Compound, Symmetry, System, Theory, Work function [eV], measured
tetragonal YNbSn, P4/nmm, "(100) facet, 4.2 Å thin film", rev-vdW-DF2, 3.60, -
CoIn2, -, "(101)-oriented slab, ~8 Å thick", DFT-PBEsol, 4.38, -
MgGa2Te4, R-3m, "sheet, 1 layer", rVV10, 4.67, -
monoclinic CoSi, P2_1/c, "(100) facet, 7.6 Å thin film", DFT (LDA), 5.04, CoSi (P213): work function = 4.87 eV (polycrystal)
TiTaWAl, P4mm, "(110) surface, 9.2 Å film", hybrid DFT (HSE06), 4.93, -
La3In2, -, "(010)-oriented slab, thickness of about 7 Å, with substitution of the outermost In by Pb", DFT-PBEsol, 3.84, -
hexagonal Sc3RhIn3Sn2, P-62m, "(10-10) facet, 6.3 Å thin film", DFT (r2SCAN), 4.05, -
tetragonal NbPd, P4/mmm, "(110) facet, 5.9 Å thin film", DFT (LDA), 4.68, -
tetragonal HfZrBi, I4mm, "(110) facet, 5.3 Å thin film", HISS, 3.98, -
Au8Ag, -, "(110) film, about 12 Å thick ({100} on the underlying cubic axes), with Pt for the outermost Au", mBEEF, 5.97, -
ZrTaRu, -, "(110)-oriented slab, thickness of about 11 Å, with substitution of the outermost Ru by Rh", DFT (LDA), 3.76, -
rhombohedral Ru5Ni2, R-3m, "(11-20) facet, 6.6 Å thin film", vdW-DF2, 4.85, -
tetragonal TbRu2P2, I4/mmm, "(100) facet, 6.0 Å thin film", DFT (r2SCAN), 4.09, -
tetragonal CaNi4Si2, P4_2/mnm, "(001) facet, 7.2 Å thin film", SCAN+rVV10, 3.96, -
CaLa2Pt2, P4/mbm, "(100) surface, 11.9 Å film", hybrid DFT (HSE06), 2.74, -
orthorhombic TaCoTe5, Cmcm, "2D sheet, number of layers: 2", DFT (r2SCAN), 5.02, -